DFT-r2SCAN run on NiBe4Zn (space group F-43m, No. 216) finished: bulk modulus K = 148 GPa
r²SCAN+U run on MgNi4O5(O2)2 (space group P2/c) finished: density ρ = 3.78 g cm⁻³, decomposition energy (negative if stable) = 225 meV/atom
DFT-r2SCAN run on CaSeO3 (space group P21/c) finished: ΔHf = -2.04 eV/atom
DFT-HSE06 run on chalcopyrite CuGaS2 (space group I-42d) finished: Young's modulus = 97.2 GPa, G-modulus = 38 GPa, B = 79 GPa [lab value: bulk modulus 97 GPa (chalcopyrite)]